Simulation summary

Within PET-OMat-S+D3(BJ) (machine-learned potential), Ca<sub>6</sub>SeS<sub>5</sub> (P-62m) is found to have a bulk modulus B<sub>0</sub> of 58 GPa.
Within rVV10, TaNbSSe3 (P3m1) is found to have a bulk modulus B<sub>0</sub> of 48 GPa.
NaAlS<sub>2</sub> (R3m) was studied in PBEsol, where its bulk modulus B<sub>0</sub> equals 63 GPa.
Within HSEsol, Ti<sub>3</sub>Pt<sub>2</sub>Ga (P4/mmm) is found to have a bulk modulus B<sub>0</sub> of 193 GPa.
ZrCuGa (P-6m2) was studied in HSE06, where its bulk modulus B<sub>0</sub> equals 126 GPa.
Within SevenNet-0 (machine-learned potential), RbYSeTe (R3m) is found to have a bulk modulus B<sub>0</sub> of 30 GPa.
Mg<sub>2</sub>LuZn<sub>4</sub> (I4/mmm) was studied in PBEsol, where its bulk modulus B<sub>0</sub> equals 67 GPa.
Within MACE-MPA-0 (machine-learned potential), Hf<sub>2</sub>WPt (Fm-3m) is found to have a bulk modulus B<sub>0</sub> of 206 GPa.